Simulation summary

CdTi9S16 in P-3m1 | r2SCAN | ρ: 3.51 g/cm^3 | cohesive energy per atom: 5.00 eV atom⁻¹ | electronic DOS g(E_F): 0.491 per eV per atom
Mn4SnSe8 in F-43m | r2SCAN | ρ: 5.25 g/cm^3 | energy relative to competing phases: 51 meV per atom | cohesive energy per atom: 3.45 eV atom⁻¹ | electronic DOS g(E_F): 0.41 per eV per atom